Simulation summary

| Compound | Case | Functional | Remark | Log10 of the rate of crossing the barrier in s⁻¹ (from the gas at 1 Torr, per free site, 25 °C) | Log10 of the rate of crossing the barrier in s⁻¹ (from the gas at 1 Torr, per free site, 250 °C) | Log10 of the rate of crossing the barrier in s⁻¹ (from the gas at 1 Torr, per free site, 600 °C) | Log10 of the rate constant of crossing the barrier in s⁻¹ (from the adsorbed state, 25 °C) | Log10 of the rate constant of crossing the barrier in s⁻¹ (from the adsorbed state, 250 °C) | Log10 of the rate constant of crossing the barrier in s⁻¹ (from the adsorbed state, 600 °C) |
|---|---|---|---|---|---|---|---|---|---|
| α-cristobalite SiO2(101) surface with 4.9 single silanols/nm² | etch step (*O)3Si(NH2) + HCl(g) → (*O)2SiCl(NH2) + *OH (HCl breaking the Si-O back bond), computational cell spanning 1.63 nm² in the surface plane | transition-state theory on rev-vdW-DF2//r²SCAN+rVV10 | r2SCAN+rVV10 missed its lab check on barriers | -18.4 | -9.7 | -4.9 | -14.3 | -3.3 | 2.5 |